Q: What does harmonic transition-state theory on RPBE//rev-vdW-DF2 give for the decomposition CH3OH* → CH3O* + H* over Al-terminated γ-TiAl(110)?
A: The log10 of the forward rate constant in s⁻¹ at 200 °C is 9.2, the log10 of the forward rate constant in s⁻¹ at 300 °C is 9.8, the log10 of the forward rate constant in s⁻¹ at 400 °C is 10.3, the common logarithm of the rate constant of the back reaction in s⁻¹ per site, at 300 °C and unit coverages is 1.3 and the log10 of the fraction of gas-phase collisions with the surface that lead to reaction at 300 °C is -4.0.

Q: What does harmonic transition-state theory on RPBE//rev-vdW-DF2 give for the reaction Ru(C2H5)Cp(CO)2* → Ru(C2H5)Cp(CO)* + CO* on Ru(0001) precovered with 1.3 (Cp) per nm² (1.59 nm² cell) (remark: may be too fast, as any rise to the separated fragments isn't counted)?
A: The log10 of the forward rate constant in s⁻¹ at 200 °C is 11.7, the log10 of the forward rate constant in s⁻¹ at 300 °C is 11.9, the log10 of the forward rate constant in s⁻¹ at 400 °C is 12.0 and the decadic logarithm of the reactive sticking coefficient at 300 °C in the absence of blocking by the layer is -5.5.

Q: What does harmonic transition-state theory on optB88-vdW//rev-vdW-DF2 give for the reaction Mo((CH3)3CN)2(N(CH3)2)2* + H* → Mo((CH3)3CN)2(N(CH3)2)* + HN(CH3)2* on Mo(111) (remark: the same calculation in rev-vdW-DF2 missed its lab check on barriers; only an estimate, as no saddle converged)?
A: The lg(kf/s⁻¹) at 200 °C, site-normalised, unit coverages is 12.5, the lg(kf/s⁻¹) at 300 °C, site-normalised, unit coverages is 12.6, the lg(kf/s⁻¹) at 400 °C, site-normalised, unit coverages is 12.6 and the common logarithm of the rate constant of the back reaction in s⁻¹ per site, at 300 °C and unit coverages is 1.0.

Task: estimate the harmonic transition-state theory on optB88-vdW//rev-vdW-DF2 result for the reaction SiH2SiH2* → 2 SiH2* on Si-terminated C54-TiSi2(111) (remark: the same calculation in rev-vdW-DF2 missed its lab check on barriers; the saddle has no imaginary mode on a rigid slab).
Answer: log10 of the forward rate constant in s⁻¹ at 200 °C 7.2, log10 of the forward rate constant in s⁻¹ at 300 °C 8.1, log10 of the forward rate constant in s⁻¹ at 400 °C 8.7 and common logarithm of the rate constant of the back reaction in s⁻¹ per site, at 300 °C and unit coverages 7.0

Q: What does harmonic transition-state theory on optB88-vdW//rev-vdW-DF2 give for CHCH(C)O* dissociation into CHCHO* and C* on Ir(211) (remark: the same calculation in rev-vdW-DF2 missed its lab check on barriers)?
A: The log10 of the forward rate constant in s⁻¹ at 200 °C is 8.0, the log10 of the forward rate constant in s⁻¹ at 300 °C is 9.0, the log10 of the forward rate constant in s⁻¹ at 400 °C is 9.6 and the common logarithm of the rate constant of the back reaction in s⁻¹ per site, at 300 °C and unit coverages is 1.1.

Task: estimate the harmonic transition-state theory on r2SCAN+rVV10//rev-vdW-DF2 result for the reaction Rh(cod)(Cp)* → Rh(cyclo[CCHCHCHCH])(cod)* + H* on Rh(111) precovered with 3.8 NH per nm² (1.57 nm² cell, cod: 1,5-cyclooctadiene) (remark: the same calculation in rev-vdW-DF2 missed its lab check on clean surfaces' barriers; the slab's lower magnetic state isn't used; may be too fast, as any rise to the separated fragments isn't counted).
Answer: log10 of the forward rate constant in s⁻¹ at 200 °C 13.0, log10 of the forward rate constant in s⁻¹ at 300 °C 13.1 and log10 of the forward rate constant in s⁻¹ at 400 °C 13.1

Task: estimate the harmonic transition-state theory on r2SCAN+rVV10//rev-vdW-DF2 result for the conversion of adsorbed Al(C2H5)2 and adsorbed CoCl2 into adsorbed Al(C2H5)2Cl and adsorbed CoCl on Al/Co-terminated CoAl(110) (remark: the same calculation in rev-vdW-DF2 missed its lab check on barriers; the energy of spin polarization is rev-vdW-DF2's; the saddle has no imaginary mode on a rigid slab; close to its periodic image, so may depend on the cell's size; may be too high, as its change with spin is borrowed; the saddle is only one stage's, and another may be higher; the barrier may be too low, as DFT didn't follow the whole path; DFT didn't follow the whole path; the slab's lower magnetic state isn't used).
Answer: lg(kf/s⁻¹) at 200 °C, site-normalised, unit coverages 3.9, lg(kf/s⁻¹) at 300 °C, site-normalised, unit coverages 5.5 and lg(kf/s⁻¹) at 400 °C, site-normalised, unit coverages 6.6

Q: What does harmonic transition-state theory on rev-vdW-DF2 give for the reaction Ti(CH3CH(CH2)CH3)CpCl2* → TiCpCl2* + CH3CH(CH2)CH3* on Al-terminated Al3Ti(110) (remark: this method missed its lab check on barriers; the saddle is mainly another motion than the bond's breaking)?
A: The log10 of the forward rate constant in s⁻¹ at 200 °C is 5.7, the log10 of the forward rate constant in s⁻¹ at 300 °C is 7.0, the log10 of the forward rate constant in s⁻¹ at 400 °C is 7.9 and the common logarithm of the rate constant of the back reaction in s⁻¹ per site, at 300 °C and unit coverages is -0.4.

Q: What does harmonic transition-state theory on optB88-vdW//rev-vdW-DF2 give for the reaction cyclo[CH(SiH3)CHCHCHCH]* → (Cp)* + SiH3* on Si-terminated Mo3Si(110) (remark: the same calculation in rev-vdW-DF2 missed its lab check on barriers)?
A: The log10 of the forward rate constant in s⁻¹ at 200 °C is 9.7, the log10 of the forward rate constant in s⁻¹ at 300 °C is 10.4, the log10 of the forward rate constant in s⁻¹ at 400 °C is 10.9, the common logarithm of the rate constant of the back reaction in s⁻¹ per site, at 300 °C and unit coverages is 9.4 and the log10 of the fraction of gas-phase collisions with the surface that lead to reaction at 300 °C is 0.0.

Task: estimate the harmonic transition-state theory on r2SCAN+rVV10//rev-vdW-DF2 result for the reaction SiCH3* → CH3* + Si* on Co/Si-terminated CoSi(100) precovered with 7.7 O per nm² (supercell area of 1.17 nm²) (remark: the same calculation in rev-vdW-DF2 missed its lab check on clean surfaces' barriers; the surface itself rearranges; the energy of spin polarization is rev-vdW-DF2's; the layer rearranges into a lower form than its reference; the layer has a lower arrangement that the search missed; counts from the reactant's rearranged layer; the slab's lower magnetic state isn't used).
Answer: log10 of the forward rate constant in s⁻¹ at 200 °C -4.6, log10 of the forward rate constant in s⁻¹ at 300 °C -1.7, log10 of the forward rate constant in s⁻¹ at 400 °C 0.4 and common logarithm of the rate constant of the back reaction in s⁻¹ per site, at 300 °C and unit coverages -0.2

Q: What does harmonic transition-state theory on rev-vdW-DF2 give for SiCH3* + H* → CH4* + Si* on CoSi2 (111), Si-terminated surface (remark: this method missed its lab check on barriers)?
A: The lg(kf/s⁻¹) at 200 °C, site-normalised, unit coverages is -11.7, the lg(kf/s⁻¹) at 300 °C, site-normalised, unit coverages is -7.3, the lg(kf/s⁻¹) at 400 °C, site-normalised, unit coverages is -4.3 and the common logarithm of the rate constant of the back reaction in s⁻¹ per site, at 300 °C and unit coverages is -5.5.

Task: estimate the harmonic transition-state theory on r2SCAN+rVV10//rev-vdW-DF2 result for SiFI3* → SiFI2* + I* on the Si-terminated tetragonal MoSi2(112) surface (remark: the same calculation in rev-vdW-DF2 missed its lab check on barriers; an adsorbate has partly split).
Answer: log10 of the forward rate constant in s⁻¹ at 200 °C 12.1, log10 of the forward rate constant in s⁻¹ at 300 °C 12.1 and log10 of the forward rate constant in s⁻¹ at 400 °C 12.1

Task: estimate the harmonic transition-state theory on r2SCAN+rVV10//rev-vdW-DF2 result for *Al(N(CH3)2)3Br → *Al(N(CH3)2)3 + *Br on Al3Sc(111) (Al/Sc termination) (remark: the same calculation in rev-vdW-DF2 missed its lab check on barriers).
Answer: log10 of the forward rate constant in s⁻¹ at 200 °C 8.5, log10 of the forward rate constant in s⁻¹ at 300 °C 9.6, log10 of the forward rate constant in s⁻¹ at 400 °C 10.3 and common logarithm of the rate constant of the back reaction in s⁻¹ per site, at 300 °C and unit coverages 5.3

Task: estimate the harmonic transition-state theory on rev-vdW-DF2 result for the CH3C(O)CHC(CH2)O* + O* → CH2C(O)CHC(CH2)O* + OH* step on the (111) surface of Ni (remark: this method missed its lab check on barriers; the barrier may be too low, as DFT didn't follow the whole path).
Answer: lg(kf/s⁻¹) at 200 °C, site-normalised, unit coverages 3.2, lg(kf/s⁻¹) at 300 °C, site-normalised, unit coverages 4.9, lg(kf/s⁻¹) at 400 °C, site-normalised, unit coverages 6.0 and common logarithm of the rate constant of the back reaction in s⁻¹ per site, at 300 °C and unit coverages 6.8

Task: estimate the harmonic transition-state theory on RPBE//rev-vdW-DF2 result for the reaction SiClN(CH3)2* → SiN(CH3)2* + Cl* on Si-terminated PtSi(011) (axes b < a < c).
Answer: log10 of the forward rate constant in s⁻¹ at 200 °C 7.2, log10 of the forward rate constant in s⁻¹ at 300 °C 8.4, log10 of the forward rate constant in s⁻¹ at 400 °C 9.2 and common logarithm of the rate constant of the back reaction in s⁻¹ per site, at 300 °C and unit coverages 6.4